## CaMg2As2O8 (R-3)
PBEsol results
heat of formation: -2.1 eV/atom

## BaPtIrGe2 (I-4m2)
LDA results
remark: doubtful: it includes the strain energy of another functional's geometry
heat of formation: -0.6 eV/atom

## ZrCu8 (I4/mmm)
PBEsol results
heat of formation: 0.0 eV/atom

## SnSe (Pm-3m)
RPA@r²SCAN results
heat of formation: -0.2 eV/atom
measured: SnSe (Pnma): formation enthalpy = -88.7 kJ/mol, or -0.46 eV/atom (298.15 K)

## VIn2AlO6 (R3)
HSE06 results
remark: doubtful: it includes the strain energy of another functional's geometry
heat of formation: -2.3 eV/atom

## CrMnRh4Al2 (P4/mmm)
r²SCAN results
heat of formation: -0.8 eV/atom

## Ag5F4Cl (I4/m)
PET-MAD-S 1.6 (machine-learned potential) results
heat of formation: -1.1 eV/atom

## Sr3Al (P4/mmm)
LDA results
heat of formation: -0.1 eV/atom

## KIn2GaI4 (P2/m)
GAM results
heat of formation: -0.8 eV/atom

## Ge3Si7 (Cm)
r²SCAN-L results
remark: doubtful: it includes the strain energy of another functional's geometry
heat of formation: 0.0 eV/atom

## Si3Bi4 (P-43m)
PET-OMat-S (machine-learned potential) results
heat of formation: 0.3 eV/atom

## TaRh (P4/nmm)
BLYP results
heat of formation: -0.5 eV/atom

## GeZrO3 (R3m)
LDA results
heat of formation: -2.8 eV/atom

## CuAg4 (Immm)
SevenNet-l3i5 (machine-learned potential) results
heat of formation: 0.1 eV/atom

## Sc2CrCu9 (P4/mmm)
PBEsol results
heat of formation: 0.1 eV/atom

## LaGaOSe2 (P4/nmm)
PBEsol results
heat of formation: -1.8 eV/atom

## Ca3Al3Sn2NbO14 (P321)
PBEsol results
heat of formation: -2.7 eV/atom

## InCuGaF6 (P312)
PET-MAD-S 1.6 (machine-learned potential) results
heat of formation: -2.3 eV/atom

## Ga2Al5P4Bi3 (R3m)
r²SCAN results
heat of formation: -0.3 eV/atom

## AuCd2GaS4 (I-42m)
PET-MAD-S 1.6+D3(BJ) (machine-learned potential) results
heat of formation: -0.7 eV/atom

## InSbSe4 (C2/m)
HSE06 results
remark: doubtful: it includes the strain energy of another functional's geometry
heat of formation: -0.2 eV/atom

## Cs2AgIrCl6 (Fm-3m)
SCAN results
remark: doubtful: it includes the strain energy of another functional's geometry
heat of formation: -1.4 eV/atom

## MoCu3 (Pmmn)
MACE-MPA-0 (machine-learned potential) results
heat of formation: 0.3 eV/atom

## Ru2AgCu5 (P3m1)
PET-OMat-S (machine-learned potential) results
heat of formation: 0.2 eV/atom